Calculated properties

| Formula | Case | Functional | Remark | Result |
|---|---|---|---|---|
| a rearranged form of bare β-Ga2O3(010), after adsorbing 10.2 HCl per nm² | 1.37 nm² cell | r²SCAN+rVV10 | a rebuilt layer, which a real surface needn't reach; from a provisional projection | mean ICOHP of the intact back bonds to Ga before the modification (surface O bonded to 1 H of the added atoms) -5.68 eV; mean ICOHP of the intact back bonds to Ga after the modification (surface O bonded to 1 H of the added atoms) -5.18 eV |
| Si3N4(0001) (β phase, NH2: 6.0 nm⁻², NH: 6.0 nm⁻²) | Si atom (in C2H9N2Si; bonded to H and 2 N, and to N of the surface) of the adsorbed product of the step N-SiH(NMe2)2* + NH3 → N-SiH(NH2)(NMe2)* + HNMe2 (earlier: SiH(NMe2)3 binds at N-H and loses NMe2 as HNMe2), adsorbate coverage of 0.67 per nm² | r²SCAN on r²SCAN+rVV10 geometries | the product may have lower forms | Bader charge of Si (ground state) 2.99 e; Bader charge of Si (with the core hole, counting its charge) 2.79 e; adsorbate's gain of Bader electrons with the core hole (which overstates the charge transfer) 0.31 |
| amorphous In-Ga-Zn oxide (In:Ga:Zn = 2:2:1) | H atom (of a hydroxyl; nearest O at 0.973 and 2.29 Å; its O has In at 2.22 Å (which has 5 O), In at 2.28 Å (6 O), In at 2.42 Å (5 O)) at interstitial H (charge +1; as a hydroxyl; nearest metals In at 2.6 Å, In at 2.8 Å, In at 2.9 Å, In at 3.0 Å and Ga at 3.1 Å) | DFT (r2SCAN) | such values missed their lab check, which had only other elements; a learned potential made the glass | quadrupole coupling C_Q of ²H 0.276 MHz; field-gradient asymmetry η 0.03 |
| F-terminated α-quartz SiO2(0001) (9.7 F/nm²) | etch step (*O)2SiF2 + CF4(g) → (*O)SiF3 + *OCF3 (CF4 breaking the Si-O back bond), cell area 1.44 nm² | HSE06-D3(BJ)//r²SCAN+rVV10 with a CCSD(T) cluster correction | r2SCAN+rVV10 missed its lab check on barriers | activation barrier (from the adsorbed state) 4.25 eV; transition-state energy (relative to the separated reactants) 4.12 eV; reverse barrier 2.47 eV; overall barrier (largest rise from any state to a later one) 4.25 eV |